Compound & System & Method & Remark & Result \\
\hline
amorphous InGaZnO_x (In/Ga/Zn molar ratio 1/4/1) & O atom (bonded to 2 Ga and 1 Zn; 3.75 Å from the defect) at an O vacancy holding one H (charge +1; as H on metal; the missing O was bonded to 1 In and 2 Ga; nearest metals Ga at 2.0 Å, In at 2.1 Å, Ga at 2.2 Å, Ga at 3.1 Å and In at 3.6 Å) & r²SCAN & such values missed their lab check; a learned potential made the glass & ¹⁷O quadrupole coupling C_Q (eQV_zz/h) 5.97 MHz; EFG asymmetry parameter η 0.77 \\
amorphous In-Zn-O with In:Zn = 1:2 & O atom (bonded to 1 In and 3 Zn; 3.47 Å from the defect) at interstitial H (charge -1; as a hydroxyl; nearest metals Zn at 2.4 Å, Zn at 2.4 Å, In at 2.6 Å, In at 2.7 Å and Zn at 2.7 Å) & HSE06 on r2SCAN geometries & such values missed their lab check; a learned potential made the glass; it may ionize in a larger cell; metals trap two of the electrons, and in HSE06 such forms are almost never as stable as charge +1; includes a lasting rearrangement of the glass & ¹⁷O quadrupole coupling C_Q (eQV_zz/h) -3.01 MHz \\
amorphous In-Zn-O with In:Zn = 2:1 & O atom (bonded to 3 In and 1 Zn; 3.24 Å from the defect) at an O vacancy holding two H (charge +2; as one H on metal and a hydroxyl; the missing O was bonded to 4 In; nearest metals In at 2.1 Å, In at 2.3 Å, In at 2.3 Å, In at 2.7 Å and Zn at 3.7 Å) & r²SCAN & such values missed their lab check; a learned potential made the glass & ¹⁷O quadrupole coupling C_Q (eQV_zz/h) -1.97 MHz; EFG asymmetry parameter η 0.89 \\
amorphous Ga-Zn-O with Ga:Zn = 5:1 & O atom (bonded to 3 Ga; 2.64 Å from the defect) at interstitial H (charge -1; as H on metal; nearest metals Ga at 1.6 Å, Zn at 1.9 Å, Ga at 3.0 Å, Ga at 3.2 Å and Ga at 3.2 Å) & r²SCAN & such values missed their lab check; a learned potential made the glass; usually not the lowest form at this charge & ¹⁷O quadrupole coupling C_Q (eQV_zz/h) 5.86 MHz; EFG asymmetry parameter η 0.38 \\
amorphous In-Ga-O with In:Ga = 1:2 & O atom (bonded to 3 Ga; 3.83 Å from the defect) at interstitial H (charge +1; as a hydroxyl; nearest metals Ga at 2.3 Å, Ga at 2.4 Å, In at 2.5 Å, Ga at 3.0 Å and In at 3.0 Å) & HSE06 on r2SCAN geometries & such values missed their lab check; a learned potential made the glass & ¹⁷O quadrupole coupling C_Q (eQV_zz/h) 6.36 MHz \\
amorphous InGaZnO_x (In/Ga/Zn molar ratio 10/1/1) & O atom (bonded to 2 In and 1 Ga; 3.24 Å from the defect) at an O vacancy (charge 0; the missing O was bonded to 2 In and 1 Ga; nearest metals In at 1.7 Å, Ga at 1.8 Å, In at 2.6 Å, Zn at 3.7 Å and Ga at 3.8 Å) & HSE06 on r2SCAN geometries & such values missed their lab check; a learned potential made the glass & ¹⁷O quadrupole coupling C_Q (eQV_zz/h) -4.70 MHz \\
amorphous In-Ga-O with In:Ga = 1:1 & O atom (bonded to 3 Ga at 1.84 to 1.94 Å), non-defective cell, melt-quench realization 5 & HSE06 on r2SCAN geometries & such values missed their lab check; a learned potential made the glass & ¹⁷O quadrupole coupling C_Q (eQV_zz/h) 6.13 MHz \\
amorphous InGaZnO_x (In/Ga/Zn molar ratio 1/1/4) & O atom (bonded to 1 Ga and 2 Zn at 1.83 to 1.96 Å) (the higher in coupling of 2 such), non-defective cell, melt-quench realization 5 & HSE06 on r2SCAN geometries & such values missed their lab check; a learned potential made the glass & ¹⁷O quadrupole coupling C_Q (eQV_zz/h) 5.32 MHz \\
non-crystalline InGaZnO$_4$ formed by cooling at 3 kelvin per picosecond & O atom (bonded to 1 In, 1 Ga and 1 Zn; 3.08 Å from the defect) at an O vacancy (charge +2; the missing O was bonded to 2 In and 1 Ga; nearest metals Ga at 2.3 Å, In at 2.5 Å, Zn at 2.6 Å, In at 2.9 Å and Zn at 3.2 Å) & LAK on r2SCAN geometries & such values missed their lab check; a learned potential made the glass; includes a lasting rearrangement of the glass & ¹⁷O quadrupole coupling C_Q (eQV_zz/h) 3.98 MHz \\
amorphous In-Ga-O with In:Ga = 2:1 & O atom (bonded to 4 In; 2.38 Å from the defect) at an O vacancy (charge +2; the missing O was bonded to 4 In; nearest metals In at 2.2 Å, In at 2.3 Å, In at 2.3 Å, In at 2.5 Å and In at 3.6 Å) & HSE06 on r2SCAN geometries & such values missed their lab check; a learned potential made the glass & ¹⁷O quadrupole coupling C_Q (eQV_zz/h) -1.95 MHz \\
amorphous Ga-Zn-O with Ga:Zn = 1:2 & O atom (bonded to 1 Ga and 3 Zn; to 1 Ga and 2 Zn without the defect; 3.88 Å from the defect) at interstitial H (charge -1; as H on metal; nearest metals Ga at 1.6 Å, Zn at 1.7 Å, Zn at 2.8 Å, Ga at 3.1 Å and Zn at 3.4 Å) & LAK on r2SCAN geometries & such values missed their lab check; a learned potential made the glass; usually not the lowest form at this charge; includes a lasting rearrangement of the glass & ¹⁷O quadrupole coupling C_Q (eQV_zz/h) -3.59 MHz \\
amorphous In-Ga-Zn oxide (In:Ga:Zn = 2:3:1) & O atom (bonded to 1 In, 1 Ga and 1 Zn at 1.82 to 2.13 Å), defect-free, quenched sample 5 & r²SCAN & such values missed their lab check; a learned potential made the glass & ¹⁷O quadrupole coupling C_Q (eQV_zz/h) -4.17 MHz; EFG asymmetry parameter η 0.82 \\
amorphous Ga$_2$O$_3$ (a-Ga$_2$O$_3$) & O atom (bonded to 3 Ga; 2.75 Å from the defect) at an O vacancy (charge 0; the missing O was bonded to 3 Ga; nearest metals Ga at 1.4 Å, Ga at 1.7 Å, Ga at 2.5 Å, Ga at 3.3 Å and Ga at 3.4 Å) & HSE06 on r2SCAN geometries & such values missed their lab check; a learned potential made the glass & ¹⁷O quadrupole coupling C_Q (eQV_zz/h) 5.62 MHz \\
amorphous In-Ga oxide (In:Ga = 3:1) & O atom (bonded to 1 In and 2 Ga at 1.84 to 2.17 Å), defect-free, quenched sample 7 & HSE06 on r2SCAN geometries & such values missed their lab check; a learned potential made the glass & ¹⁷O quadrupole coupling C_Q (eQV_zz/h) 6.01 MHz \\
amorphous In-Ga-O with In:Ga = 1:5 & O atom (bonded to 1 In and 2 Ga; 3.24 Å from the defect) at interstitial H (charge +1; as a hydroxyl; nearest metals Ga at 2.3 Å, Ga at 2.5 Å, In at 2.8 Å, Ga at 2.8 Å and In at 3.3 Å) & HSE06 on r2SCAN geometries & such values missed their lab check; a learned potential made the glass; includes a lasting rearrangement of the glass & ¹⁷O quadrupole coupling C_Q (eQV_zz/h) 3.42 MHz \\
amorphous InGaZnO_x (In/Ga/Zn molar ratio 2/1/3) & O atom (bonded to 3 In and 1 Zn; 2.26 Å from the defect) at an O vacancy (charge +2; the missing O was bonded to 1 In, 1 Ga and 2 Zn; nearest metals Zn at 2.2 Å, Ga at 2.3 Å, Zn at 2.4 Å, In at 2.6 Å and Zn at 3.4 Å) & LAK on r2SCAN geometries & such values missed their lab check; a learned potential made the glass & ¹⁷O quadrupole coupling C_Q (eQV_zz/h) 2.42 MHz \\
amorphous InGaZnO_x (In/Ga/Zn molar ratio 3/2/1) & O atom (bonded to 3 In; 2.31 Å from the defect) at interstitial H (charge -1; as a hydroxyl; nearest metals Ga at 2.6 Å, In at 2.7 Å, In at 2.8 Å, In at 3.0 Å and In at 3.4 Å) & r²SCAN & such values missed their lab check; a learned potential made the glass; it may ionize in a larger cell; metals trap two of the electrons, and in HSE06 such forms are almost never as stable as charge +1 & ¹⁷O quadrupole coupling C_Q (eQV_zz/h) 4.41 MHz; EFG asymmetry parameter η 0.38 \\
amorphous InGaZnO_x (In/Ga/Zn molar ratio 3/1/1) & O atom (bonded to 4 In; 3.95 Å from the defect) at interstitial H (charge -1; as a hydroxyl; nearest metals Ga at 2.5 Å, In at 2.6 Å, In at 2.6 Å, Ga at 2.6 Å and In at 3.1 Å) & r²SCAN & such values missed their lab check; a learned potential made the glass; metals trap two of the electrons, and in HSE06 such forms are almost never as stable as charge +1 & ¹⁷O quadrupole coupling C_Q (eQV_zz/h) 2.76 MHz; EFG asymmetry parameter η 0.60 \\
amorphous Ga-Zn-O with Ga:Zn = 2:1 & O atom (bonded to 3 Ga at 1.86 to 1.92 Å), non-defective cell, melt-quench realization 5 & HSE06 on r2SCAN geometries & such values missed their lab check; a learned potential made the glass & ¹⁷O quadrupole coupling C_Q (eQV_zz/h) 5.45 MHz \\
amorphous Ga-Zn oxide (Ga:Zn = 1:1) & O atom (bonded to 2 Ga and 1 Zn; 2.46 Å from the defect) at interstitial H (charge +1; as a hydroxyl; nearest metals Zn at 2.4 Å, Zn at 2.4 Å, Zn at 2.4 Å, Zn at 2.7 Å and Ga at 2.7 Å) & r²SCAN & such values missed their lab check; a learned potential made the glass & ¹⁷O quadrupole coupling C_Q (eQV_zz/h) 5.07 MHz; EFG asymmetry parameter η 0.43 \\
amorphous InGaZnO_x (In/Ga/Zn molar ratio 1/1/2) & O atom (bonded to 2 In and 2 Zn; 3.24 Å from the defect) at an O vacancy (charge +2; the missing O was bonded to 2 In and 2 Zn; nearest metals Zn at 2.3 Å, In at 2.3 Å, In at 2.4 Å, Zn at 2.9 Å and Zn at 3.2 Å) & LAK on r2SCAN geometries & such values missed their lab check; a learned potential made the glass; includes a lasting rearrangement of the glass; the sign means little, as η is near 1 & ¹⁷O quadrupole coupling C_Q (eQV_zz/h) 1.90 MHz \\
amorphous Ga-Zn oxide (Ga:Zn = 1:5) & O atom (bonded to 4 Zn; 2.86 Å from the defect) at interstitial H (charge +1; as a hydroxyl; nearest metals Zn at 2.5 Å, Zn at 2.5 Å, Ga at 2.7 Å, Zn at 2.9 Å and Zn at 3.3 Å) & HSE06 on r2SCAN geometries & such values missed their lab check; a learned potential made the glass & ¹⁷O quadrupole coupling C_Q (eQV_zz/h) -1.47 MHz \\
amorphous In-Zn-O with In:Zn = 1:5 & O atom (bonded to 4 Zn; 3.07 Å from the defect) at interstitial H (charge +1; as a hydroxyl; nearest metals Zn at 2.4 Å, Zn at 2.6 Å, Zn at 2.6 Å, Zn at 2.8 Å and Zn at 2.9 Å) & LAK on r2SCAN geometries & such values missed their lab check; a learned potential made the glass; includes a lasting rearrangement of the glass & ¹⁷O quadrupole coupling C_Q (eQV_zz/h) -1.51 MHz \\
amorphous InGaZnO_x (In/Ga/Zn molar ratio 1/3/2) & O atom (bonded to 1 Ga and 2 Zn; 2.54 Å from the defect) at an O vacancy with one H 2.2 Å away (charge -1; as H on metal; the missing O was bonded to 3 Ga; the metals nearest to the vacant site are Ga at 1.6 Å, Ga at 1.6 Å, Ga at 2.5 Å, Ga at 3.2 Å and Ga at 3.3 Å) & HSE06 on r2SCAN geometries & such values missed their lab check; a learned potential made the glass; metals trap two of the electrons, and in HSE06 such forms are almost never as stable as charge +1; the sign means little, as η is near 1 & ¹⁷O quadrupole coupling C_Q (eQV_zz/h) 4.56 MHz \\
amorphous InGaZnO_x (In/Ga/Zn molar ratio 4/1/1) & O atom (bonded to 2 In, 1 Ga and 1 Zn at 1.82 to 2.30 Å), non-defective cell, melt-quench realization 6 & r²SCAN & such values missed their lab check; a learned potential made the glass & ¹⁷O quadrupole coupling C_Q (eQV_zz/h) -1.84 MHz; EFG asymmetry parameter η 0.76 \\
amorphous In-Ga-Zn oxide (In:Ga:Zn = 5:1:6) & O atom (bonded to 2 In and 1 Ga at 1.81 to 2.13 Å), defect-free, quenched sample 6 & HSE06 on r2SCAN geometries & such values missed their lab check; a learned potential made the glass & ¹⁷O quadrupole coupling C_Q (eQV_zz/h) 4.87 MHz \\
amorphous In-Zn-O with In:Zn = 1:1 & O atom (bonded to 3 In and 1 Zn; 3.54 Å from the defect) at interstitial H (charge -1; as a hydroxyl; nearest metals Zn at 2.3 Å, Zn at 2.5 Å, In at 2.8 Å, Zn at 3.3 Å and In at 3.3 Å) & LAK on r2SCAN geometries & such values missed their lab check; a learned potential made the glass; it may ionize in a larger cell; metals trap two of the electrons, and in HSE06 such forms are almost never as stable as charge +1 & ¹⁷O quadrupole coupling C_Q (eQV_zz/h) 1.11 MHz \\
amorphous InGaZnO_x (In/Ga/Zn molar ratio 2/1/2) & O atom (bonded to 1 In, 1 Ga and 2 Zn; 3.16 Å from the defect) at an O vacancy (charge +2; the missing O was bonded to 2 In and 1 Ga; nearest metals Ga at 2.0 Å, In at 2.2 Å, In at 2.5 Å, Ga at 3.3 Å and Zn at 3.6 Å) & r²SCAN & such values missed their lab check; a learned potential made the glass; includes a lasting rearrangement of the glass & ¹⁷O quadrupole coupling C_Q (eQV_zz/h) 2.38 MHz; EFG asymmetry parameter η 0.68 \\
amorphous In-Ga-Zn oxide (In:Ga:Zn = 3:1:2) & O atom (bonded to 2 In, 1 Ga and 1 Zn; to 1 In, 1 Ga and 1 Zn without the defect; 3.19 Å from the defect) at interstitial H (charge +1; as a hydroxyl; nearest metals Ga at 2.3 Å, In at 2.7 Å, In at 2.7 Å, In at 2.9 Å and In at 2.9 Å) & HSE06 on r2SCAN geometries & such values missed their lab check; a learned potential made the glass; includes a lasting rearrangement of the glass & ¹⁷O quadrupole coupling C_Q (eQV_zz/h) 4.72 MHz \\